| Compound | Case | Functional | Result |
|---|---|---|---|
| the second intermediate in the aqueous cleavage of the Si-Si bond of SiH-Si at a corner of a ten-atom cage cut from silicon and capped with H, as on a (111) face (a cluster model of silicon) by OH⁻ with N(CH3)4⁺ | 3 further explicit waters, etchant at 1 mol/L, its parts already together, associative path; at this point: with the bond broken and a new group on the center | ωB97M-V/SMD//B3LYP-D4 | Wiberg index of the scissile Si–Si bond to the leaving group 0.36; partial charge on the central Si from IAO population analysis 0.59 e; leaving Si atom charge (IAO) -0.17 e; WBI(Si–O, new bond) 0.56 |
| the first transition state in the aqueous oxidation of the Si-Si bond of SiH(OSiH3)2-SiH3 (a cluster model of silicon's native oxide) by peracetic acid with HF | 3 further explicit waters, etchant at 1 mol/L, its parts already together, multistep oxidation; at this point: Si-O forms and 3 H transfers | ωB97M-V/SMD//B3LYP-D4 | Wiberg index of the scissile Si–Si bond to the leaving group 0.94; partial charge on the central Si from IAO population analysis 1.18 e; leaving Si atom charge (IAO) 0.34 e; Wiberg index of the developing Si···O bond 0.27 |
| first transition state in the aqueous oxidation of the Si-Si bond of SiHF-Si on an edge of a ten-atom cage cut from silicon and capped with H, as on a (100) face (a cluster model of silicon) by H2SO5 | 3 further explicit waters, etchant at 1 mol/L, its parts already together, multistep oxidation; at this point: Si-O forms and H transfer | ωB97M-V/SMD//B3LYP-D4 | Wiberg index of the scissile Si–Si bond to the leaving group 0.94; partial charge on the central Si from IAO population analysis 0.77 e; leaving Si atom charge (IAO) 0.01 e; Wiberg index of the developing Si···O bond 0.48 |
| first intermediate in the aqueous cleavage of the Si-Si bond of SiH2F-SiH3 (a cluster model of silicon) by water (helped by NH3) | 3 further explicit waters, etchant at 1 mol/L, associative path; at this point: adduct | ωB97M-V/SMD//B3LYP-D4 | Wiberg index of the scissile Si–Si bond to the leaving group 0.94; partial charge on the central Si from IAO population analysis 0.92 e; leaving Si atom charge (IAO) 0.28 e; WBI(Si–O, new bond) 0.51 |
| first transition state in the aqueous cleavage of the Si-Si bond of SiH2(NH2)-SiH3 (a cluster model of silicon-rich nitride) by F⁻ | 3 further explicit waters, etchant at 1 mol/L, associative path; at this point: Si-F forms | ωB97M-V/SMD//B3LYP-D4 | Wiberg index of the scissile Si–Si bond to the leaving group 0.90; partial charge on the central Si from IAO population analysis 0.87 e; leaving Si atom charge (IAO) 0.26 e; Wiberg index of the developing Si···F bond 0.18 |
| the second transition state in the aqueous oxidation of the Si-Si bond of SiHF-Si on an edge of a ten-atom cage cut from silicon and capped with H, as on a (100) face (a cluster model of silicon) by H2O2 with NH3 | 3 further explicit waters, etchant at 1 mol/L, its parts already together, multistep oxidation; at this point: Si-O forms, Si-Si breaks, O-O breaks and H transfer | ωB97M-V/SMD//B3LYP-D4 | Wiberg index of the scissile Si–Si bond to the leaving group 0.66; partial charge on the central Si from IAO population analysis 0.98 e; leaving Si atom charge (IAO) -0.04 e |
| the first transition state in the aqueous oxidation of the Si-Si bond of Si(OH)3-SiH2PH2 (a cluster model of phosphorus-doped silicon) by peracetic acid | 3 further explicit waters, etchant at 1 mol/L, multistep oxidation; at this point: Si-O forms and H transfer | ωB97M-V/SMD//B3LYP-D4 | Wiberg index of the scissile Si–Si bond to the leaving group 0.86; partial charge on the central Si from IAO population analysis 1.54 e; leaving Si atom charge (IAO) 0.27 e; Wiberg index of the developing Si···O bond 0.28 |
| the second transition state in the aqueous cleavage of the Si-Si bond of SiH2(OH)-SiH3 (a cluster model of silicon) by HF with H3O⁺ | 3 further explicit waters, etchant at 1 mol/L, its parts already together, associative path; at this point: Si-Si breaks and 3 H transfers | ωB97M-V/SMD//B3LYP-D4 | Wiberg index of the scissile Si–Si bond to the leaving group 0.37; partial charge on the central Si from IAO population analysis 1.30 e; leaving Si atom charge (IAO) -0.14 e |
| first transition state in the aqueous oxidation of the Si-Si bond of SiH-Si at a corner of a ten-atom cage cut from silicon and capped with H, as on a (111) face (a cluster model of silicon) by H2O2 with F⁻ | 3 further explicit waters, etchant at 1 mol/L, its parts already together, multistep oxidation; at this point: Si-O forms and 2 H transfers | ωB97M-V/SMD//B3LYP-D4 | Wiberg index of the scissile Si–Si bond to the leaving group 0.96; partial charge on the central Si from IAO population analysis 0.03 e; leaving Si atom charge (IAO) 0.34 e |
| first saddle point on the aqueous pathway for Si-Si bond cleavage in SiH2(SiH3)-SiH3 (Si cluster model) by HF2⁻ | 2 further explicit waters, etchant at 1 mol/L, associative path; at this point: Si-F forms | ωB97M-V/SMD//B3LYP-D4 | Wiberg index of the scissile Si–Si bond to the leaving group 1; partial charge on the central Si from IAO population analysis 0.30 e; leaving Si atom charge (IAO) 0.39 e; Wiberg index of the developing Si···F bond 0.13 |
| intermediate in aqueous HO2⁻ oxidation of the Si-Si bond in the Si(SiH3)F2-SiH3 silicon cluster model | 4 further explicit waters, etchant at 1 mol/L, multistep oxidation; at this point: adduct | ωB97M-V/SMD//B3LYP-D4 | Wiberg index of the scissile Si–Si bond to the leaving group 0.91; partial charge on the central Si from IAO population analysis 1.18 e; leaving Si atom charge (IAO) 0.30 e; WBI(Si–O, new bond) 0.53 |
| third transition state along the aqueous HF2⁻ etching pathway of silicon, modeled as Si-Si bond cleavage in the SiF3-Si(OH)3 cluster | 3 further explicit waters, etchant at 1 mol/L, associative path; at this point: Si-Si breaks | ωB97M-V/SMD//B3LYP-D4 | Wiberg index of the scissile Si–Si bond to the leaving group 0.07; partial charge on the central Si from IAO population analysis 2.07 e; leaving Si atom charge (IAO) 0.87 e |
| second transition state in the aqueous oxidation of the Si-Si bond of SiH2(OH)-SiH3 (a cluster model of silicon) by H2O2 with HCl | 3 further explicit waters, etchant at 1 mol/L, its parts already together, multistep oxidation; at this point: H transfer | ωB97M-V/SMD//B3LYP-D4 | Wiberg index of the scissile Si–Si bond to the leaving group 0.97; partial charge on the central Si from IAO population analysis 0.80 e; leaving Si atom charge (IAO) 0.33 e |
| the intermediate in the aqueous oxidation of the Si-Si bond of SiH3-SiH3 (a cluster model of silicon) by H2O2 | 6 further explicit waters, etchant at 1 mol/L, multistep oxidation; at this point: adduct | ωB97M-V/SMD//B3LYP-D4 | Wiberg index of the scissile Si–Si bond to the leaving group 0.95; partial charge on the central Si from IAO population analysis 0.50 e; leaving Si atom charge (IAO) 0.33 e; WBI(Si–O, new bond) 0.28 |
| intermediate in the aqueous oxidation of the Si-Si bond of Si(OH)F-Si on an edge of a ten-atom cage cut from silicon and capped with H, as on a (100) face (a cluster model of silicon) by ClO⁻ | 3 further explicit waters, etchant at 1 mol/L, multistep oxidation; at this point: adduct | ωB97M-V/SMD//B3LYP-D4 | Wiberg index of the scissile Si–Si bond to the leaving group 0.83; partial charge on the central Si from IAO population analysis 1.17 e; leaving Si atom charge (IAO) -0.03 e |
| first transition state in the aqueous oxidation of the Si-Si bond of SiH3-SiH3 (a cluster model of silicon) by HO2⁻ | 6 further explicit waters, etchant at 1 mol/L, multistep oxidation; at this point: Si-O forms | ωB97M-V/SMD//B3LYP-D4 | Wiberg index of the scissile Si–Si bond to the leaving group 1; partial charge on the central Si from IAO population analysis 0.38 e; leaving Si atom charge (IAO) 0.44 e |